First-principles data

When LiSbSe2 [Pmmm, #47] is calculated with PET-OMat-S (machine-learned potential), the energy relative to the I41/amd order is 34.85 meV/atom.